Calculated properties

Compound	Case	Method	Remark	Result
elementary step CH2OH* → CHOH* + H* on the Al/Cu-terminated η2-CuAl(001) surface, with cell axes ordered b < c < a	-	RPBE//rev-vdW-DF2	not checked against measurements	reaction energy with each species adsorbed separately 0.92 eV
Mo(NH)I3(ad) → Mo(HI)NI2(ad) step on the Mo/N termination of β-Mo2N(001)	-	r2SCAN+rVV10//rev-vdW-DF2	this method puts whole depositions too far uphill; the program warned about an electronic state	reaction energy with each species adsorbed separately 2.12 eV
the reaction SiH2SiH* → SiH2* + SiH* on Co/Si-terminated CoSi2(110)	-	r2SCAN+rVV10//rev-vdW-DF2	not checked against measurements	reaction energy with each species adsorbed separately -0.08 eV
fluorinated wurtzite ZnO(10-10) with 11.9 F/nm²	ligand transfer F* + CH3COCl → Cl* + CH3COF, which hands Cl to a top Zn atom (originally bonded to 4 F and 1 O), surface unit cell of 1.34 nm²	r2SCAN+rVV10	not checked against measurements; the surface is metastable, as it has a lower form	net reaction energy including product desorption, relative to the separated reactants -0.71 eV; reaction energy with products still adsorbed, relative to the separated reactants -1.13 eV; ΔE_des of the gaseous product 0.42 eV
CH2CHCH2* → CH2CCH2* + H* on Pt(111)	-	optB88-vdW//rev-vdW-DF2	not checked against measurements	reaction energy with each species adsorbed separately 0.32 eV
a-TiO2	reaction Ti-O + H2S → Ti-SH + H-O of one molecule with one Ti-O bond, lowest value found among bonds of this type	r2SCAN+rVV10	this method missed its lab check on reaction energies; a learned potential made the glass; the search is unsure in glasses with a metal; the attacked bond doesn't fully break; includes a lasting rearrangement of the glass	reaction energy relative to the gas-phase molecule and the pristine glass (negative = exothermic) -0.11 eV
the reaction CH3CH2CH2CH3* → CH3CH2CH2CH2* + H* on Al/Cu-terminated θ-CuAl2(101)	-	r2SCAN+rVV10//rev-vdW-DF2	not checked against measurements	reaction energy with each species adsorbed separately -0.05 eV
low-cristobalite SiO2(101) carrying 4.9 single (Q³) SiOH groups per 100 Å²	reaction O-SiH2(NHtBu)* + iPrOH → O-SiH2(OiPr)* + tBuNH2 (co-reactant's ligand exchange; following O-H* + SiH2(NHtBu)2 → O-SiH2(NHtBu)* + tBuNH2; the grafted Si is bonded to one O of the surface), 1.63 nm² surface cell	rev-vdW-DF2//r2SCAN+rVV10	not checked against measurements; the by-product is still bonded	relative energy of the adsorbed product state before desorption (separated reactants = 0) -0.27 eV; volatile by-product desorption energy 0.13 eV
amorphous Ga2O3	reaction Ga-O + H2S → Ga-SH + H-O of one molecule with one Ga-O bond, mean over 3 typical bonds	r2SCAN+rVV10	this method missed its lab check on reaction energies; a learned potential made the glass; the search is unsure in glasses with a metal; many such bonds gave no path; at some sites the attacked bond doesn't fully break; at some sites it includes a lasting rearrangement of the glass	reaction energy relative to the gas-phase molecule and the pristine glass (negative = exothermic) 1.28 eV
a-Zn2SiO4	reaction Si-O + NH3 → Si-NH2 + H-O of one molecule with one Si-O bond, attack at Si 4-fold coordinated by O, leaving O linked to 1 Si and 2 Zn at 119° and 123° to the reacting bond, one 1.65 Å bond chosen for low product energy	r2SCAN on r2SCAN+rVV10 geometries	the same calculation in r2SCAN+rVV10 missed its lab check on reaction energies; a learned potential made the glass; other bonds change too; the search is unsure in glasses with a metal	reaction energy relative to the gas-phase molecule and the pristine glass (negative = exothermic) -0.07 eV
hydrogenated amorphous silicon carbide (SiC:H) with 42% H (modelled as Si40C44H60)	reaction Si-CH3 + HBr → Si-Br + CH4 of one molecule with one Si-CH3 bond, at one 1.89 Å bond picked for a low product, with the attacked Si bonded to 4 C, and the leaving C to 3 H and 1 Si at angles of 104°, 109° and 122° to the bond	PBE0-D3(BJ) on r2SCAN+rVV10 geometries	the same calculation in r2SCAN+rVV10 missed its lab check on reaction energies; the glass is a bond-switching model	energy change on reaction (starting from the free gas and the empty glass, by-product lost to the gas phase, negative if energetically favoured) -1.37 eV
TiF4* + SiH3* -> TiF3* + SiH3F* on Si/Ti-terminated Ti5Si3 (0001)	-	optB88-vdW//rev-vdW-DF2	this method puts whole depositions too far uphill; the program warned about an electronic state	reaction energy with each species adsorbed separately -0.08 eV
the reaction SiFCH3* → SiCH3* + F* on Ni/Si-terminated NiSi(010) (axes b < a < c)	-	rev-vdW-DF2	not checked against measurements	reaction energy with each species adsorbed separately -0.38 eV
dissociation of adsorbed Ta(N(CH3)2)5(NH3) into adsorbed Ta(N(CH3)2)4(NH3) and adsorbed N(CH3)2 on N-terminated ε-TaN(10-11)	-	r2SCAN+rVV10//rev-vdW-DF2	this method puts whole depositions too far uphill	reaction energy with each species adsorbed separately -3.17 eV
dissociation of adsorbed CHCCHC into 2 adsorbed CHC on Rh(100)	-	r2SCAN+rVV10//rev-vdW-DF2	not checked against measurements	reaction energy with each species adsorbed separately -0.35 eV
a-Hf2Si2O5N2	reaction Hf-N + HCl → Hf-Cl + H-N of one molecule with one Hf-N bond, at one 2.17 Å bond picked as typical, with the attacked Hf bonded to 3 N and 5 O, and the leaving N to 1 Si and 3 Hf at angles of 90°, 109° and 125° to the bond	r2SCAN on r2SCAN+rVV10 geometries	the same calculation in r2SCAN+rVV10 missed its lab check on reaction energies; a learned potential made the glass; other bonds change too; the search is unsure in glasses with a metal; the molecule falls apart with no barrier; the attacked bond doesn't fully break	reaction energy relative to the gas-phase molecule and the pristine glass (negative = exothermic) 1.85 eV
Al(C2H5)2Cl* → Al(C2H5)Cl* + C2H5* on Al/Ru-terminated RuAl(110)	-	optB88-vdW//rev-vdW-DF2	this method puts whole depositions too far uphill	reaction energy with each species adsorbed separately -0.06 eV
N2O* dissociation to N2* and O* on the Ru(0001) surface at a Cp precoverage of 1.9 nm⁻²	1.59 nm² surface supercell	RPBE//rev-vdW-DF2	not checked against measurements	reaction energy with each species adsorbed separately -2.72 eV
a-Al3O3N	reaction Al-O + NH3 → Al-NH2 + H-O of one molecule with one Al-O bond, lowest value found among bonds of this type	PBE0-D3(BJ) on r2SCAN+rVV10 geometries	the same calculation in r2SCAN+rVV10 missed its lab check on reaction energies; a learned potential made the glass; the search is unsure in glasses with a metal; the attacked bond doesn't fully break	reaction energy relative to the gas-phase molecule and the pristine glass (negative = exothermic) -0.13 eV
CHC(CF3)O* → CC(CF3)O* + H* on Ir(100)	-	optB88-vdW//rev-vdW-DF2	not checked against measurements	reaction energy with each species adsorbed separately 0.31 eV
hydroxylated monoclinic HfO2(-111) surface bearing 2.3 terminal OH and 2.3 bridging OH per nm²	reaction O-H* + NbCl5 → O-NbCl4* + HCl (first ligand exchange), 1.31 nm² surface cell	r2SCAN+rVV10	not checked against measurements; other bonds change too	relative energy of the adsorbed product state before desorption (separated reactants = 0) -2.32 eV
elementary step AlH(CH3)2* → AlH(CH3)* + CH3* on the Al/Ir termination of IrAl(110) in the presence of 15.6 preadsorbed Ir atoms/nm²	1.02 nm² surface supercell	optB88-vdW//rev-vdW-DF2	this method puts whole depositions too far uphill; a bond is so stretched that an adsorbate may be little more than its pieces; a pose with a barely broken bond is lower; an adsorbed state may be short-lived; it may split as it lands	reaction energy with each species adsorbed separately -0.77 eV
fragmentation of adsorbed CHCHCCHCHCC into CHCHCCHCH and C2 adspecies on Al-terminated NiAl(100)	-	RPBE//rev-vdW-DF2	not checked against measurements	reaction energy with each species adsorbed separately -0.25 eV
reaction AlCpCl* → AlCl* + (Cp)* on Al-terminated D023-ZrAl3(110)	-	RPBE//rev-vdW-DF2	this method puts whole depositions too far uphill	reaction energy with each species adsorbed separately 0.10 eV